Simulation summary

| crystal | space group | system | functional | remark | result | measured |
|---|---|---|---|---|---|---|
| MgHfTe2 | P6_3/mmc | - | GGA-PBEsol | - | single-crystal elastic constant C33 114.8 GPa; single-crystal elastic constant C44 49.25 GPa; ν_VRH 0.288; longitudinal sound speed in the polycrystalline material 3.866 km s⁻¹; isotropic aggregate V_S 2.109 km s⁻¹; elastic-constant Debye temperature T_D 241.8 K | - |
| InSiGe2C3N | Pm | - | HISS+SOC | - | atomic volume 12 Å³ per atom | - |
| In2Ga5 | R-3m | - | GGA-PBEsol | - | density ρ 6.631 g cm⁻³; average nearest-neighbor distance ⟨d_NN⟩ 2.786 angstrom; a 4.447 angstrom; cell length c 25.36 angstrom; mean first-shell distance ⟨R⟩ for the Ga site 2.931 angstrom | - |
| ordered Al0.5In0.5N | P3m1 | - | GW (G₀W₀@LDA) | - | calculated E_g^dir 2.013 eV | Al0.5In0.5N (alloy, wurtzite, P63mc): optical gap 2.56 eV (film, sputtered on sapphire, degenerate n-type 10^20-10^21 cm-3, Burstein-Moss shifted) |
| Ir3Si2 | P-3m1 | +1% biaxial strain in the (0001) plane | r²SCAN+rVV10 | - | mean density of states in a window of roughly ±0.2 eV centred on E_F 0.194 states/eV per atom | - |
| MnNiAl2 | P4/mmm | - | GGA-PBEsol | - | lowest Γ-point phonon frequency excluding acoustic modes (imaginary reported as negative) 184.3 1/cm | - |
| Hf2BiN | R3m | - | PET-OMAD-S (machine-learned potential) | - | single-crystal elastic constant C44 48.66 GPa; ν_VRH 0.347; longitudinal sound speed in the polycrystalline material 3.715 km s⁻¹; isotropic aggregate V_S 1.798 km s⁻¹; elastic-constant Debye temperature T_D 232.6 K | - |
| ZrP2O6F2 | P-3m1 | - | HSE06+D3 | - | atomic volume 14 Å³ per atom | - |
| CI3F | Pnma | at 4.5 GPa | HSE06+D3(BJ) | doubtful | m_e* 0.99 m₀ | - |
| Pd2TeSeO6 | Cm | +2% uniaxial strain along [010] | rVV10 | - | a 7.959 angstrom; b-axis lattice constant 7.258 angstrom; cell length c 6.481 angstrom; density ρ 5.607 g cm⁻³; average nearest-neighbor distance ⟨d_NN⟩ 1.882 angstrom; minimum distance from Se to its nearest neighbors 1.738 angstrom | - |
| ScBr2I | C2/m | +2.4% biaxial strain in the (001) plane | r²SCAN+D3(BJ) | doubtful | m_e* 1.48 m₀ | - |
| MnPd | P4/mmm | at 6 GPa | GGA-PBEsol | not the ground state; doubtful: the average over energy may be far from the value at the Fermi level itself, and can even change the other way | mean density of states in a window of roughly ±0.2 eV centred on E_F 0.535 states/eV per atom | - |